First-principles data

According to LAK ΔSCF on r2SCAN geometries, a Zr atom (bonded to 5 O at 1.98 to 2.29 Å and 1 N at 2.26 Å; 2.3 Å into the amorphous ZrO2 from the electrode's outer plane) in a stack of amorphous ZrO<sub>2</sub> sandwiched between TiN(001) electrodes (remark: atoms' shifts narrowly missed their lab check; one small model of the interface; the stack has a lower, rebuilt form; a final state screened by an electron from the metal, up to 1 eV under the poorly screened one; the oxide's binding energies are probably too high) has a ΔE<sub>B</sub>(Zr 3d) relative to ZrF<sub>4</sub> vapor (solid referred to the Fermi level, vapor to the vacuum level) of -9.36 eV.
According to rev-vdW-DF2, the reaction CH3C(C)CCH2* + O* → CH3C(C)CCH* + OH* on Ru(0001) has a r(C···H) of the scissile bond in the transition structure of 1.47 angstrom, a H–O distance in the transition state, forming bond of 1.29 angstrom, a ν‡ (magnitude of the imaginary frequency, fixed slab) of 1574 cm⁻¹, a net Bader charge of the adsorbate at the transition state of -1.53 e and an E<sub>ZPE</sub>(TS) − E<sub>ZPE</sub>(IS) of -0.16 eV.
At the r2SCAN + harmonic transition-state theory level, H diffusing interstitially in Ti<sub>2</sub>N (P4<sub>2</sub>/mnm) (no tunneling, in the fastest direction, along [001]) (remark: not checked against measurements; rough, as the barrier is comparable to kT) shows a log10 of the diffusion coefficient in m²/s at 100 °C of -6.9, a log10 of the diffusion coefficient in m²/s at 400 °C of -6.6, a log10 of the diffusion coefficient in m²/s at 800 °C of -6.4, a diffusion activation energy Q (from the slope of the Arrhenius plot at 400 °C) of 0.06 eV and a log10 of the diffusion pre-exponential factor D<sub>0</sub> (m²/s) at 400 °C of -6.2.
According to r2SCAN with half a core hole, an O atom (neighbours Zn at 1.97 Å (which has 4 O), Zn at 2.08 Å (5 O), In at 2.12 Å (5 O), In at 2.21 Å (6 O)) in amorphous In-Ga-Zn oxide (In:Ga:Zn = 4:1:1) (defect-free, quenched sample 4, 1 eV broadening, energy scale calibrated to ZnO's measured peak) (remark: not checked against measurements; a learned potential made the glass) has a maximum cross-section σ<sub>max</sub> of the 1st of 2 O K-edge absorption peaks of 1.04 Mb and an O K-edge XANES peak height (absolute cross section, 2nd of 2 peaks) of 1.24 Mb.
At the r2SCAN + one-dimensional multiphonon theory with HSE06 coupling level, the complex formed by Sc substituting for Ga and a Ga monovacancy in GaN (net spin 3 μB at charge 0 and 2 μB at charge -1) (remark: the spin is unsure; from an extrapolated curve; other routes probably dominate; such values missed their lab check badly, and real capture can be far faster) shows a hole-capture cross section of the -1 charge state at 300 K, direct multiphonon process of 1.3e-15 cm².
According to harmonic transition-state theory on r2SCAN+rVV10//rev-vdW-DF2, the reaction COOH* → CO2* + H* on Al-terminated γ-TiAl(110) (remark: the same calculation in rev-vdW-DF2 missed its lab check on barriers; the slab's lower magnetic state isn't used) has a base-10 logarithm of the forward reaction rate constant in s⁻¹ at 200 °C of 6.7, a base-10 logarithm of the forward reaction rate constant in s⁻¹ at 300 °C of 7.8, a base-10 logarithm of the forward reaction rate constant in s⁻¹ at 400 °C of 8.6 and a common logarithm of the rate constant of the back reaction in s⁻¹ per site, at 300 °C and unit coverages of -2.4.
According to r2SCAN+rVV10 with HSE06 band edges, B on Mo's site in 2H-MoSe2 (P63/mmc) (remark: not converged with the cell's size; a lower state may be missing; a charge may not be stable; this method missed its lab check) has a trap level E<sub>t</sub> − E<sub>v</sub> (0/+1) of 0.06 eV and a donor ionization energy (0/+1) of 1.33 eV.
According to DD-RSH-CAM, H on As's site in zinc-blende AlAs (F-43m) has a shortest H–Al bond length, q = -2 of 1.61 angstrom and an off-centre displacement of the H atom at charge -2 of 1.08 angstrom.
At the ωB97M-V//r2SCAN+rVV10 level, the reaction N-H* + Ge2H6 → N-GeH2(GeH3)* + H2 on amorphous Si2N2O with 1.7 NH2, 3.4 OH and 3.4 NH per nm² (1.18 nm² cell) (remark: r2SCAN+rVV10 missed its lab check on barriers; its edge-sharing tetrahedra may be unusually reactive; one patch of a glass that a learned potential made; the slab has a lower form) shows an E<sub>a</sub> from the adsorbed state of 1.98 eV and a ΔE<sub>TS</sub> (vs. separated reactants) of 1.43 eV.
According to CCSD(T)//ωB97X-D3(BJ), the gas-phase dissociation YCl2(OMe) → YCl2 + OCH3 (remark: not checked against measurements) has a ΔE<sub>diss</sub>(0 K) of 5.16 eV.
At the HSE06 on r2SCAN+rVV10 geometries level, orthorhombic (oIII, Pca2_1) HfO<sub>2</sub> with 1.56% of its oxygen sites left vacant without charge compensation (clamped to the polar phase's (111) plane at 0% biaxial strain, in its own lowest orientation, Hf32O63 cell) (remark: not checked against measurements) shows a calculated bandgap energy (counting any defect levels) of 2.8 eV.
According to transition-state theory on rev-vdW-DF2//r2SCAN+rVV10, HfCl4 adsorbed on θ-TaN(0001), with a full layer of NH in the places of the next N (0.89 nm² cell, gas at 10 Pa) (remark: not checked against measurements; its electronic state is in doubt) has a log10 θ<sub>eq</sub> of the intact molecule at 250 °C, neglecting reactions of -3.3.
At the rev-vdW-DF2 level, Ni(CH2CHCH2)(CH2CHCH) adsorbed on Si-terminated NiSi2(111) shows a net Bader charge of the adsorbate of -1.86 e, a ΔΦ upon adsorption (1 adsorbate per 1.15 nm²) of -0.64 eV and an upper end of the adsorbate's harmonic vibrational spectrum of 3091 cm⁻¹.
According to transition-state theory on r2SCAN-D4//PBE0-D3(BJ), the gas-phase reaction GeBr4 + H2S → GeBr3(SH) + HBr (remark: not checked against measurements; the barrier from the reactants' complex may be much higher) has a log10(k<sub>obs</sub>/s⁻¹) under pseudo-first-order conditions, 100 Pa co-reactant, 200 °C of -9.1, a log10(k<sub>obs</sub>/s⁻¹) under pseudo-first-order conditions, 100 Pa co-reactant, 300 °C of -7.0 and a log10(k<sub>obs</sub>/s⁻¹) under pseudo-first-order conditions, 100 Pa co-reactant, 400 °C of -5.4.
According to rev-vdW-DF2, CHCNCH adsorbed on the Al/Co-terminated CoAl(110) surface has a closest C(ads)–Co(surf) contact of 1.93 angstrom, a closest C(ads)–Al(surf) contact of 2.07 angstrom, a closest N(ads)–Al(surf) contact of 2.44 angstrom, a r(C–H) within the adsorbate of 1.10 angstrom, an intra-adsorbate C–C bond length of 1.38 angstrom and a longest C-N bond length in the adsorbate of 1.38 angstrom.
According to r²SCAN, Al-terminated CsCl-type NiAl(111) under a thin melt-quenched Al2O3 layer (layer of 51 atoms per nm², mean of 2 samples, 128 Å² surface cell) (remark: a learned potential made the layer) has a mean Al–Al bond distance between adsorbed atoms and the substrate of 2.75 angstrom, a d(Al–O), mean over bonds between added atoms and substrate of 1.84 angstrom and a d(Ni–Al), mean over bonds between added atoms and substrate of 2.49 angstrom.
According to r2SCAN+rVV10, an adatom of S on free-standing monolayer GeS (puckered) (remark: not checked against measurements) has a binding energy of the free neutral atom to the sheet (positive if bound) of 3.00 eV.
According to HSE06 (relaxed in HSE06), the N_O defect in a-In-Zn-O (In/Zn = 2/1) (at an O site originally bonded to In at 2.10 Å, In at 2.18 Å, In at 2.26 Å, In at 2.26 Å) (remark: a learned potential made the glass; not checked against measurements, and a related check on crystals missed; one site in one model) has an effective Hubbard correlation energy U of the defect of -0.68 eV.
At the r2SCAN + T-matrix and Boltzmann transport level, C substituting for O in alpha-Al<sub>2</sub>O<sub>3</sub> (charge +4, C relaxed off the site, like an interstitial beside a vacancy, no free-carrier scattering, 1e20 defects/cm³, averaged over directions) (remark: this method missed its lab check on dopants that give free carriers; the defect's scattering is probably a little low) shows a κ<sub>ph</sub> at T = 200 K of 40.7 W/m·K, a κ<sub>ph</sub> at T = 400 K of 19.6 W/m·K and a κ<sub>ph</sub> at T = 600 K of 13.9 W/m·K.
At the r2SCAN+rVV10//rev-vdW-DF2 level, Mo(110) with adsorbed CHCHCC (remark: the same calculation in rev-vdW-DF2 missed its lab check) shows an energy of formation from CH<sub>4</sub>(g) and H<sub>2</sub>(g) of 3.47 eV.
According to optB88-vdW//r2SCAN+rVV10, bis(cyclopentadienyl)dimethylhafnium adsorbed on a full inhibitor layer of acetylacetone (enol) (bound by Hacac + OH* → C5H7O2* + H2O; 3.3 per nm²) on amorphous HfO<sub>2</sub> with 6.7×10¹⁴ OH/cm² (1.19 nm² cell) (remark: not checked against measurements; one patch of a glass that a learned potential made) has a molecular E<sub>ads</sub>, negative for exothermic adsorption of -0.85 eV.
At the G0W0@r2SCAN + r2SCAN relaxation energies level, a substitutional Ta dopant in Si (remark: spin-orbit coupling matters here, and is left out; less sure for a partly filled d or f shell; not converged with the cell's size; not checked against measurements) shows a trap level E<sub>t</sub> − E<sub>v</sub> (0/+1) of 0.41 eV. Experiment gives Si (Fd-3m) a defect level above the valence band of 0.58 eV (for Ta, donor).
At the r2SCAN+rVV10 level, a shorted capacitor of wurtzite GaN (0001) between Co(0001) electrodes (8 cation planes thick, hcp Co strained to fit the film, abrupt single-domain model, at the interface that the polarization points toward) (remark: not checked against measurements; an electrode reconstructed) shows an interfacial separation (outermost film cations to first electrode plane) of 2.32 angstrom, a vertical buckling in the electrode's terminating layer at the interface of 0.17 angstrom, an areal Bader charge density of the nearer half of the electrode of -1.32 e/nm², a mean magnetic moment in the electrode's first plane of 1.78 μB, an average Bader charge per N atom in the film's outermost N layer of -1.57 e and a largest outward offset of the film's N from its terminal cation layer of -0.70 angstrom.
At the r2SCAN+rVV10 level, the reaction MoOCl4 → MoCl4* + O* on pristine Co(0001) (0.84 nm² cell) (remark: other bonds change too) shows a Bader charge on the reacting Mo atom in the transition state of 1.45 e and a Bader charge on the reacting O atom in the transition state of -1.05 e.
According to HSE06, a regular Si-Si bond with added NH near the interface of Si4O5N2 on Si(001) (1.0 Å into the Si from interface 1) (remark: one site in one model; a lower structure may be missing; not checked against measurements) has a passivation reaction energy (negative if exothermic) exchanging atoms with N2 molecules and H2 molecules (Fermi level at mid-gap of Si) of -1.77 eV and a passivation reaction energy (negative if exothermic) from NH3, releasing H2 (Fermi level at mid-gap of Si) of -0.66 eV.
According to rev-vdW-DF2//r2SCAN+rVV10, the reaction MoO2Cl2 → MoO2Cl* + Cl* at a full inhibitor layer of pyridine (bound by pyridine → C5H4N* + ½ H2; 4.5 per nm²), less one molecule per cell, on bare TiN(100) (1.78 nm² cell) (remark: not checked against measurements; from a constrained structure, not a true saddle) has a ΔE<sub>TS</sub> (vs. separated reactants) of -1.18 eV and an increase in TS energy caused by the inhibitor, relative to the uninhibited surface, each at its best site of 2.07 eV.
At the ωB97M-V/SMD//B3LYP-D4 with no outer waters level, the [Hf(OH)<sub>6</sub>]²⁻ anion in water (octahedral, singlet) shows a highest occupied molecular orbital (HOMO) energy of -9.742 eV, a lowest unoccupied molecular orbital (LUMO) energy (state may be diffuse) of 0.902 eV, a Gibbs energy of solvation in a continuum solvent of -929.7 kJ/mol and a dipole moment relative to the centre of mass of 4.45 D.
According to RPBE, a single Al vacancy at the mixed Al/Hf-terminated HfAl(001) surface (CrB type) (ideal cut) (remark: not checked against measurements; this ideal face wouldn't be stable in equilibrium) has an E<sub>f</sub>^eff at 300 °C (relative to stoichiometric bulk) of 0.77 eV.
According to r2SCAN-D4//ωB97X-D3(BJ), gaseous OsO⁺ (sextet, cation of: osmium monoxide) (remark: the doublet is spin-contaminated, so the true gap may differ much; a ground state's spin is unsure) has a spin-state splitting E<sub>doublet</sub> − E<sub>sextet</sub> (electronic energies) of 0.41 eV.
At the rev-vdW-DF2//PBE0-D3(BJ) level, the gas-phase reaction CH3C(O)CHCCH2 → CH3CO + CH2CCH (remark: not checked against measurements) shows a reaction enthalpy at 298 K of 314.9 kJ/mol.
At the ωB97M-V/SMD//B3LYP-D4 with no outer waters level, the [Fe(NH<sub>2</sub>OH)(H<sub>2</sub>O)<sub>5</sub>]3+ cation in aqueous media (octahedral, sextet, ligand bound by 1 O on N, protonated at amine N; ligand, in any protonation state: hydroxylamine) shows a highest occupied molecular orbital (HOMO) energy of -11.829 eV, a lowest unoccupied molecular orbital (LUMO) energy (state may be diffuse) of -2.167 eV, a Gibbs energy of solvation in a continuum solvent of -1862.5 kJ/mol and a dipole moment relative to the centre of mass of 2.73 D.
At the r2SCAN+rVV10 level, the reaction 2 As (top layer) → As2(g) + a dimer vacancy (desorption of a group V dimer) at the two atoms of one dimer (bare As and bare As) on clean Si(001)-2×1, strained by −3.0% in its plane, with its top layer of As (2.22 nm² cell) (remark: for the first to leave a perfect terrace) shows a zero-point energy correction to the reaction energy to the separated products of -0.09 eV.